Calculations on a substitutional Ga impurity at the In site in hexagonal indium aluminum carbide InAl2C (space group P6_3/mmc) (sublattice concentration 1/8) with PBEsol yield a ΔE_sub of -0.13 eV. With MS0, we obtain for a substitutional Si impurity at the B site (site 6 of 6) in monoclinic As5B6Sb (space group Pm) (sublattice concentration 1/24) (remark: doubtful: it includes the strain energy of another functional's geometry) a ΔE_sub of 2.10 eV. Calculations on a substitutional Ni impurity at the Zn site in hexagonal hafnium zinc indium nitride Hf4ZnInN2 (space group P-6m2) (sublattice concentration 1/4) with PBEsol yield a ΔE_sub of 0.35 eV. Calculations on W substituting for Zr in ZrS (space group I41md) (1 in 18) with r2SCAN+D3(BJ)-ATM yield a ΔE_sub of 4.52 eV.